HSE03+SOC predicts that monoclinic Ba4PN in P2/m has a computed band gap of 0.00 eV.

DFT-HSE06 gives TiZrSn2Bi2 in P4mm an elastic constant C33 of 173.6 GPa, an elastic constant C44 of 53.37 GPa, a Poisson's ratio (Hill average) of 0.227, a longitudinal speed of sound in a polycrystal of 4.242 km/s, a transverse speed of sound in a polycrystal of 2.520 km/s and an elastic Debye temperature of 289.3 K.

MACE-MPA-0 (machine-learned potential) predicts that tetragonal AgSrSi3 in I4mm has a shear modulus (Hill average) of 23.00 GPa, a Young's modulus (Hill average) of 61.85 GPa, an elastic constant C11 of 84.67 GPa, an elastic constant C12 of 50.58 GPa, an elastic constant C13 of 55.90 GPa and an elastic constant C33 of 111.7 GPa.

HISS predicts that orthorhombic RhLi3O4 in Cmmm (remark: not the ground state) has a magnetic moment of 0.25 μB per atom.

MS-B86bl predicts that orthorhombic CaBaF4 in Cmcm (remark: doubtful) has a hole mass (harmonic mean over directions) of 4.607 m_e.

DFT-HSE06 predicts that cubic CoRhFeSi in F-43m ([001] axis strained uniaxially by +2%) (remark: without LO-TO splitting) has a highest zone-center phonon of 286 cm⁻¹.

PET-OMat-S (machine-learned potential) predicts that Mo ([110] axis strained uniaxially by +1%) has an energy relative to the unstrained cell of 1.271 meV/atom and a uniaxial stress, positive in tension of 2.607 GPa.

DFT-HSE06 predicts that cristobalite-type BAsO4 ((110) biaxial strain, ε = -1.2%) has a computed band gap of 6.85 eV.

Measurements on unstrained Cu3PS4 (Pmn21) find a highest zone-centre phonon of 539 cm⁻¹ (298 K, A' mode, IR and Raman). DFT-r2SCAN gives Cu3PS4 in Pmn21 (-1% biaxial strain in the (010) plane) (remark: without LO-TO splitting) a highest zone-center phonon of 504 cm⁻¹.

DFT-r2SCAN gives Sc2CuRh3Si4 in C222 a density of 6.277 g/cm³, a mean distance to the nearest neighbour of 2.465 Å, a lattice constant a of 5.565 Å, a lattice constant b of 9.818 Å, a lattice constant c of 5.564 Å and a mean distance from Rh to its 4 nearest neighbours of 2.356 Å.

Measurements on unstrained Sb2O3 (orthorhombic, Pccn) find an optical gap of 3.3 eV. HSE06+D3(BJ) predicts that monoclinic Sb2O3 in P2_1/c ((010) biaxial strain, ε = -3.6%) (remark: doubtful: it relaxed to a cell whose proportions differ from the given one's by over 8%) has a computed smallest direct gap of 3.459 eV, an energy relative to the unstrained cell of 13.84 meV/atom and a mean in-plane stress, positive in tension of -3.736 GPa.

DFT-r2SCAN predicts that tetragonal Al3P2Sb in I-4m2 ((001) biaxial strain, ε = -1%) has an energy relative to the unstrained cell of 1.769 meV/atom and a mean in-plane stress, positive in tension of -1.233 GPa.